According to GGA-PBEsol, the (010) surface of TiVO4 (Cmmm) (9.8 Å film) has an average distance from each atom to its closest neighbor of 1.875 Å, a vertical distance between the film's topmost and bottommost nuclei of 8.871 Å and a shortest nearest-neighbor distance of 1.782 Å.
At the GGA-PBEsol level, a (100)-oriented surface of rutile-type chromium(IV) oxide (6.6 Å thick film) shows an average distance from each atom to its closest neighbor of 1.820 Å, a vertical distance between the film's topmost and bottommost nuclei of 6.152 Å and a shortest nearest-neighbor distance of 1.781 Å.
According to GGA-PBEsol, a (11-20)-oriented surface of rhombohedral Ga3AlP2As2 (R3m) (5.9 Å thick film) has an average distance from each atom to its closest neighbor of 2.378 Å, a vertical distance between the film's topmost and bottommost nuclei of 4.523 Å and a shortest nearest-neighbor distance of 2.322 Å.
At the GGA-PBEsol level, a (11-20)-oriented surface of rhombohedral PbCdSe2 (R-3m) (4.2 Å thick film) shows an average distance from each atom to its closest neighbor of 2.649 Å, a vertical distance between the film's topmost and bottommost nuclei of 2.129 Å and a shortest nearest-neighbor distance of 2.606 Å.
At the GGA-PBE level, the (11-20) surface of CdHgS2 (R3m) (6.3 Å film) shows an average distance from each atom to its closest neighbor of 2.504 Å, a vertical distance between the film's topmost and bottommost nuclei of 4.513 Å and a shortest nearest-neighbor distance of 2.469 Å.
At the GGA-PBEsol level, a (111)-oriented surface of cubic elemental iron (Fm-3m) (3.9 Å thick film) (remark: doubtful) shows an average distance from each atom to its closest neighbor of 2.277 Å, a vertical distance between the film's topmost and bottommost nuclei of 1.804 Å and a shortest nearest-neighbor distance of 2.277 Å.
According to r²SCAN, a (0001)-oriented surface of trigonal WMo2 (P-3m1) (13.6 Å thick film) has an average distance from each atom to its closest neighbor of 2.635 Å, a vertical distance between the film's topmost and bottommost nuclei of 12.28 Å and a shortest nearest-neighbor distance of 2.476 Å.
At the GGA-PBEsol level, a (0001)-oriented surface of corundum-type diindium trioxide (4.8 Å thick film) shows an average distance from each atom to its closest neighbor of 2.028 Å, a vertical distance between the film's topmost and bottommost nuclei of 3.115 Å and a shortest nearest-neighbor distance of 1.995 Å.